First-principles data

According to PBEsol ΔSCF on r2SCAN geometries, a vacancy of O in α-Al2O3 in R-3c (charge 0, atom: Al with 5 O at 1.87 to 2.05 Å, 1.8 Å from the defect) (remark: such values missed their lab check, which had only other elements) has an Al 2p core-electron binding energy shift (ΔCEBE) relative to the pristine lattice of -0.45 eV. According to r2SCAN ΔSCF, a substitutional Al impurity neighboring a substitutional C impurity in diamond cubic silicon (charge -1, atom: Al with 1 C at 2.09 Å and 3 Si at 2.47 Å, part of the defect) (remark: such values missed their lab check, which had only other elements; one k-point can split like atoms by about 0.3 eV) has an Al 2p binding energy minus that of aluminum substituting for silicon in charge state -1 of 0.74 eV, an initial-state contribution to the Al 2p core-level shift relative to substitutional Al on the Si site in charge state -1 of 0.66 eV and an Al 2p XPS shift due to final-state effects (referenced to aluminum substituting for silicon in the -1 charge state) of 0.08 eV. At the PBEsol ΔSCF on HSE06 geometries level, an Al atom (bonded to 5 O at 1.83 to 1.96 Å; 1.6 Å from the defect's centre; 0.1 Å into the amorphous HfO2 from the interface) at an O vacancy (charge +2; 1.7 Å into the amorphous HfO2 from the interface) in a stack of amorphous HfO2 film on amorphous Al2O3 (remark: atoms' shifts narrowly missed their lab check; one small model of the interface; includes a wider rearrangement of the stack; the frozen core made Al's shifts 12% off in test molecules) shows an Al 2p chemical shift relative to the same atom in the absence of the defect of 0.28 eV, a ΔEB^initial(Al 2p) vs. the same atom without the defect of 0.27 eV and a screening part of the defect-induced Al 2p core-level shift (same atom, with vs. without the defect) of 0.01 eV. According to HSE06 ΔSCF, an Al atom (bonded to 4 N at 1.89 to 1.91 Å; 3.4 Å from the defect's centre; 4.2 Å into the Al0.25Ga0.75N from the interface at the Ga face (0001) of GaN) at interstitial H (charge +1; 5.4 Å into the Al0.25Ga0.75N from the interface at the Ga face (0001) of GaN) in a stack of commensurately strained Al0.25Ga0.75N on (0001) GaN (remark: atoms' shifts narrowly missed their lab check; one small model of the interface; the alloy is an ordered stand-in; the frozen core made Al's shifts 12% off in test molecules) has an Al 2p chemical shift relative to the same atom in the absence of the defect of 0.38 eV. At the r2SCAN ΔSCF on HSE06 geometries level, an Al atom (bonded to 3 O at 1.75 to 1.78 Å and 1 N at 1.83 Å; bonded to the added N; 0.5 Å into the amorphous Al2O3 from the interface) at an O vacancy with added N (charge 0; spin moment 1 μB; 0.6 Å into the amorphous InGaZnO4 from the interface) in a stack of amorphous Al2O3 film on amorphous InGaZnO4 (remark: atoms' shifts narrowly missed their lab check; one small model of the interface; the mean of any spin-split line; the frozen core made Al's shifts 12% off in test molecules) shows a core-level shift (CLS) of Al 2p from its mean binding energy inside the pristine (defect-free) amorphous Al2O3 of -0.46 eV. At the PBEsol ΔSCF on r2SCAN geometries level, an added Al atom (bonded to 4 O at 1.77 to 1.82 Å; 2.8 Å into the monoclinic HfO2(001) from the electrode's outer plane) at Al on Hf's site (2.8 Å into the monoclinic HfO2(001) from the electrode's outer plane) in a stack of Ti3AlC(001)/m-HfO2(001)/Ti3AlC(001) stack (remark: atoms' shifts narrowly missed their lab check; one small model of the interface; the stack's own moments are left out; the frozen core made Al's shifts 12% off in test molecules) shows an Al 2p CLS vs. the average BE in the defect-free electrode interior of 2.85 eV, an Al 2p core-level shift in the initial-state approximation, relative to the average for atoms inside the electrode in the absence of the defect of 1.62 eV and a ΔEB(Al 2p), final-state component, with zero at the mean line inside the electrode of the defect-free stack of 1.23 eV. According to r2SCAN ΔSCF on HSE06 geometries, an Al atom (bonded to 5 O at 1.87 to 1.97 Å; 4.5 Å into the amorphous Al2O3 from the interface) in a stack of Al2O3 on cation-terminated In0.5Ga0.5As(001) (remark: atoms' shifts narrowly missed their lab check; one small model of the interface; the alloy is an ordered stand-in; the frozen core made Al's shifts 12% off in test molecules) has a core-level shift (CLS) of Al 2p from its mean binding energy at interior sites of the amorphous Al2O3 of 0.28 eV. According to PBEsol ΔSCF on r2SCAN geometries, O on N's site next to O on N's site in wurtzite AlN in P63mc (charge -2, atom: Al with 1 O at 1.72 Å, 2 N at 1.90 to 1.91 Å and 1 Al at 2.53 Å, 1.7 Å from the defect) (remark: such values missed their lab check, which had only other elements) has an Al 2p core-electron binding energy shift (ΔCEBE) relative to the pristine lattice of -2.20 eV. According to PBEsol ΔSCF on HSE06 geometries, an Al atom (bonded to 4 O at 1.70 to 1.85 Å; 4.4 Å from the defect's centre; 1.2 Å into the amorphous Al2O3 from the interface) at interstitial H (charge +1; 0.4 Å into the amorphous Al2O3 from the interface) in a stack of amorphous Al2O3 film on amorphous SiO2 (remark: atoms' shifts narrowly missed their lab check; one small model of the interface; the frozen core made Al's shifts 12% off in test molecules) has a core-level shift (CLS) of Al 2p from its mean binding energy inside the pristine (defect-free) amorphous Al2O3 of 0.67 eV, an Al 2p core-level shift in the initial-state approximation, relative to the average for atoms inside the amorphous Al2O3 in the absence of the defect of 0.54 eV and a core-hole screening part of the aluminum 2p XPS peak shift from the mean position inside the defect-free amorphous Al2O3 layer of 0.13 eV. At the PBEsol ΔSCF on HSE06 geometries level, an Al atom (bonded to 5 O at 1.81 to 2.21 Å; 1.4 Å into the amorphous Al2O3 from the interface) in a stack of Al2O3/In-terminated InAs(001) (remark: atoms' shifts narrowly missed their lab check; one small model of the interface; the frozen core made Al's shifts 12% off in test molecules) shows a core-level shift (CLS) of Al 2p from its mean binding energy at interior sites of the amorphous Al2O3 of 0.36 eV, an Al 2p binding-energy shift in the initial-state approximation, referenced to the mean line inside the amorphous Al2O3 layer of 0.75 eV and a final-state term of ΔEB(Al 2p) relative to the mean line inside the a-Al2O3 of -0.39 eV. According to r2SCAN ΔSCF on HSE06 geometries, an Al atom (bonded to 3 O at 1.72 to 1.77 Å and 1 F at 1.84 Å; bonded to the added F; 0.4 Å into the amorphous InGaZn4O7 from the interface) at an O vacancy with added 2 F (charge 0; 0.9 Å into the amorphous Al2O3 from the interface) in a stack of amorphous Al2O3 film on amorphous InGaZn4O7 (remark: atoms' shifts narrowly missed their lab check; one small model of the interface; the frozen core made Al's shifts 12% off in test molecules; includes this model's interface dipole) has a core-level shift (CLS) of Al 2p from its mean binding energy inside the pristine (defect-free) amorphous Al2O3 of 0.57 eV.